compound; symmetry; case; theory; remark; result
ZnSe; -; B(i) migration, zinc-blende, +3 charge state; hybrid DFT (HSE06); this method missed its lab check; migration energy barrier for 3D percolation 1.19 eV
SnO; #129; H(i) migration, tetragonal, +1 charge state; DFT (r2SCAN); -; "energy barrier for migration within the (0 0 1) plane 0.40 eV; 3D migration energy Em (upper bound) 0.84 eV"
TiSi2; #70; C(i) migration, C54; DFT (r2SCAN); -; "Em along [1 0 0] 1.01 eV; (0 1 0) in-plane migration barrier (upper bound) 1.03 eV; 3D migration energy Em (upper bound) 1.07 eV"
SiC; #186; Pd(i) migration, 4H, neutral; DFT (r2SCAN); -; "energy barrier for migration within the (0 0 1) plane 0.80 eV; 3D migration energy Em (upper bound) 1.81 eV"
Ru6Ta7B8; #175; B(i) migration, path: the easiest; r2SCAN on a learned potential's paths; -; Em 0.48 eV
HfO2; #14; vacancy-assisted diffusion of substitutional lanthanum on hafnium sites, monoclinic, -5 charge state; DFT (r2SCAN); -; "Em along [0 0 1] 3.04 eV; highest solute-jump saddle-point energy Esp 2.70 eV; (1 0 0) in-plane migration barrier (upper bound) 3.71 eV; 3D migration energy Em (upper bound) 4.52 eV"
Si; -; Sn(i) migration, diamond-cubic, +2 charge state; RPA+ on HSE06's orbitals; "In earlier runs, with structures that HSE06 relaxed itself, its barrier was 1.37 eV, so r2SCAN's may not suit this or the later methods; The program warned of gap_may_close"; migration energy barrier for 3D percolation 1.09 eV
Al2O3; -; C migration by the vacancy mechanism, corundum, on O's site, paired with a vacancy of O, charge 0; RPA+ on HSE06's orbitals; this method missed its lab check; migration energy barrier for 3D percolation 2.99 eV
ZnTe; #216; Hf(i) migration, zinc-blende, +2 charge state; DFT (r2SCAN); -; migration energy (Em) for three-dimensional transport 0.93 eV
ZrO2; #14; vacancy-assisted diffusion of substitutional scandium on zirconium sites, monoclinic, -5 charge state; DFT (r2SCAN); The guest and the vacancy have formal charges of one sign, so they may repel, and be kept together only by the definition; "Em along [0 0 1] 2.34 eV; highest solute-jump saddle-point energy Esp 2.34 eV; (1 0 0) in-plane migration barrier (upper bound) 2.68 eV; 3D migration energy Em (upper bound) 3.49 eV"
In2O3; -; P migration by the interstitial mechanism, bixbyite, charge +5; RPA+ on HSE06's orbitals; "r2SCAN's barrier changed by -0.57 eV from the smaller supercell to the larger, so it may not be converged in the cell's size; r2SCAN's value in the smaller cell, where this and the later corrections are taken, differs from the larger cell's by 0.26 eV; this method missed its lab check"; migration energy barrier for 3D percolation 1.96 eV
ordered inverse spinel SnZn2O4; #91; zinc vacancy migration, ion charge: 2, path: the easiest; HSE06 on a learned potential's paths; -; Em 0.25 eV
SiO2; #154; Cu(i) migration, α-quartz, +1 charge state; hybrid DFT (HSE06); -; Em along [0 0 1] 0.03 eV
SiGe; #216; interstitial vanadium diffusion, ordered zinc-blende, neutral, unpaired electrons: 1; DFT (r2SCAN); "If the spin changes on the way, to 5 unpaired electrons, the barrier in r2SCAN could be as low as 0.89 eV; If the spin changes on the way, to 5 unpaired electrons, the barrier in HSE06 could be as low as 0.68 eV; If the spin changes on the way, to 3 unpaired electrons, the barrier in r2SCAN could be as low as 1.07 eV; If the spin changes on the way, to 3 unpaired electrons, the barrier in HSE06 could be as low as 0.86 eV"; migration energy (Em) for three-dimensional transport 1.38 eV
Ga2O3; C2/m; Ni migration by the interstitial mechanism, β-phase, charge +2, unpaired electrons: 2; hybrid DFT (HSE06); -; Em along [0 1 0] 0.58 eV
BN; #216; Ni(i) migration, zinc-blende, neutral; hybrid DFT (HSE06); -; migration energy (Em) for three-dimensional transport 1.22 eV
ZrHfO4; #7; As(i) migration, ordered ferroelectric, -1 charge state; hybrid DFT (HSE06); -; Em along [0 0 1] 0.64 eV
InGaAs2; -; He migration by the interstitial mechanism, ordered zinc-blende, charge 0; RPA+ on r2SCAN's orbitals; -; (0 0 1) in-plane migration barrier 0.49 eV
MoS2; -; Ru(i) migration, bulk 2H, neutral; RPA+ on HSE06's orbitals; "At the highest saddle the closed shell isn't the lowest electronic state; If the spin changes on the way, to 2 unpaired electrons, the barrier in r2SCAN could be as low as 0.87 eV; If the spin changes on the way, to 2 unpaired electrons, the barrier in HSE06 could be as low as 0.78 eV; The program warned of gap_may_close; this method missed its lab check"; (0 0 1) in-plane migration barrier 1.11 eV
Sc2O3; -; oxygen vacancy migration, bixbyite, +2 charge state; RPA+ on HSE06's orbitals; not checked against measurements; activation energy for one nearest-neighbor hop (2.73 Å) 1.01 eV
AlLaO3; #167; Co(i) migration, rhombohedral, neutral, unpaired electrons: 1; DFT (r2SCAN); -; migration energy (Em) for three-dimensional transport 1.40 eV
BAs; -; Co(i) migration, zinc-blende, +1 charge state, unpaired electrons: 2; RPA+ on HSE06's orbitals; this method missed its lab check; migration energy barrier for 3D percolation 1.96 eV
GaAs; F-43m; Br migration by the interstitial mechanism, zinc-blende, charge -1; hybrid DFT (HSE06); -; migration energy (Em) for three-dimensional transport 0.84 eV
La2O3; P-3m1; In migration by the vacancy mechanism, hexagonal, on La's site, paired with a vacancy of La, charge -3; hybrid DFT (HSE06); -; "energy barrier for migration within the (0 0 1) plane 1.57 eV; highest solute-jump saddle-point energy Esp 1.30 eV"
CaF2; #225; K(i) migration, fluorite-type, +1 charge state; hybrid DFT (HSE06); -; migration energy (Em) for three-dimensional transport 2.21 eV
WS2; #194; K(i) migration, bulk 2H, +1 charge state; DFT (r2SCAN); r2SCAN's barrier changed by -0.36 eV from the smaller supercell to the larger, so it may not be converged in the cell's size; energy barrier for migration within the (0 0 1) plane 1.50 eV
GeO2; #152; Ni(i) migration, α-quartz, +1 charge state, unpaired electrons: 1; DFT (r2SCAN); -; "Em along [0 0 1] 0.35 eV; 3D migration energy Em (upper bound) 1.00 eV"
SrTiO3; -; Li migration by the interstitial mechanism, tetragonal, charge +1; RPA+ on r2SCAN's orbitals; this method missed its lab check; migration energy barrier for 3D percolation 0.73 eV
Ge; -; Hf(i) migration, diamond-cubic, +2 charge state, unpaired electrons: 2; hybrid DFT (HSE06); -; migration energy barrier for 3D percolation 1.67 eV
Bi3La5; #193; lanthanum vacancy migration, path: the easiest; r2SCAN+rVV10 on a learned potential's paths; -; Em 0.97 eV
TaLiO3; -; Ag(i) migration, rhombohedral, +2 charge state, unpaired electrons: 1; DFT (r2SCAN); this method missed its lab check; (0 0 1) in-plane migration barrier 1.62 eV
GaN; #186; vacancy-assisted diffusion of substitutional fluorine on nitrogen sites, wurtzite, +3 charge state; DFT (r2SCAN); The guest and the vacancy have formal charges of one sign, so they may repel, and be kept together only by the definition; "energy barrier for migration within the (0 0 1) plane 3.35 eV; highest solute-jump saddle-point energy Esp 3.02 eV; 3D migration energy Em (upper bound) 4.10 eV"